DFT results

SrSi2 [P4332], Ge substituting for Si, 1 in 16 by DFT-PBEsol -> calculated gap between filled and empty levels 0.000 eV
zincblende HgSe, point defect Hg_Se^×, 32 atoms/cell by r2SCAN+rVV10 -> calculated gap between filled and empty levels 0.000 eV
MoSeTe [P3m1], point defect Va_Se^× (site 1 of 4), 36 atoms/cell by r2SCANh -> calculated gap between filled and empty levels 0.000 eV
Zn3CdS2Se2 [P3m1], point defect P_Se (next to 1 Cd and 3 Zn), 25% P-doped by DFT-PBEsol -> calculated gap between filled and empty levels 0.000 eV
Al2GaInSbAs3 [Pm] by DFT-PBEsol -> calculated gap between filled and empty levels 0.000 eV
Mo4S3Se4Te [Pm], point defect Va_Mo^× (next to 3 S, 1 Se and 2 Te), 24 atoms/cell by DFT (LDA) -> calculated gap between filled and empty levels 0.000 eV
SnSi2Ge3 [Cm], neutral Sn vacancy, 30-atom cell by DFT-PBE -> calculated gap between filled and empty levels 0.000 eV
ordered InSb0.5As0.5 [P-4m2], point defect Va_As^×, 32 atoms/cell by DFT-PBEsol -> calculated gap between filled and empty levels 0.000 eV
AlGa3Sb2As2 [P-4m2], point defect Pb_Al, 1 out of 4 by PBE+D3 -> calculated gap between filled and empty levels 0.000 eV
Mo2W2S3Se5 [P3m1], point defect Sc_W (next to 6 Se), 1 out of 6 by PBE+D3(BJ) -> calculated gap between filled and empty levels 0.000 eV
Mg6As2BiSb [Fmm2], point defect Va_As^×, 30 atoms/cell by PBE+D3(BJ) -> calculated gap between filled and empty levels 0.000 eV
BaSnF4, neutral Ba vacancy in a sheet, 24-atom cell by PBE+D3 -> calculated gap between filled and empty levels 0.000 eV